Q: What does r2SCAN+rVV10 give for MgYRbBr6 in P-31c?
A: The hole effective mass mh* in the (001) plane is 4.2 m₀ and the mh* along c is 7.7 m₀.

Q: What does r2SCAN give for AgPH2S4 in P1?
A: The hole effective mass along a direction 6° from [110] is 1.6 m₀, the hole effective mass along a direction 11° from [1−1−1] is 2.6 m₀ and the hole effective mass along a direction 8° from [1−11] is 3.0 m₀.

Q: What does r2SCAN+rVV10 give for C9H9N5O in P-1?
A: The hole effective mass along a direction 17° from [011] is 8.1 m₀, the hole effective mass along a direction 18° from [11−1] is 9.2 m₀ and the hole effective mass along a direction 22° from [1−11] is 23 m₀.

Task: estimate the r2SCAN result for Ba3O6As in Cmc21.
Answer: mh* along c 1.6 m₀

Q: What does r2SCAN+rVV10 give for C16H14N2S3 in P-1?
A: The hole effective mass along a direction 10° from [110] is 6.9 m₀ and the m*h (∥ [1−10]) is 10 m₀.

Q: What does r2SCAN+U give for MoMn2CaBa4O12 in R3m?
A: The hole effective mass mh* in the (001) plane is 4.4 m₀.

Task: estimate the r2SCAN result for CoAuS2 in P63/mmc.
Answer: hole effective mass mh* in the (001) plane 2.8 m₀ and mh* along c 0.54 m₀

Task: estimate the r2SCAN result for RhCoHf2As2 in Pm.
Answer: effective mass of holes in the b direction 0.40 m₀, hole effective mass at 3° from the normal to the bc plane 0.60 m₀ and mh* (3° from c) 3.1 m₀

Q: What does r2SCAN+U give for FeCo3Ac4O12 in P-1?
A: The mh* (3° from c) is 0.38 m₀, the hole effective mass along a direction 21° from [110] is 0.59 m₀ and the hole effective mass along a direction 21° from [1−10] is 0.63 m₀.

Q: What does r2SCAN+rVV10 give for NbRb2Cl4F2 in C2/m?
A: The effective mass of holes in the b direction is 46 m₀.

Q: What does r2SCAN give for GaNb3P6O24 in R3?
A: The hole effective mass mh* in the (001) plane is 11 m₀ and the mh* along c is 8.7 m₀.

Q: What does r2SCAN+U give for beta-MnO2 in P42/mnm?
A: The hole effective mass mh* in the (001) plane is 2.1 m₀ and the mh* along c is 2.1 m₀.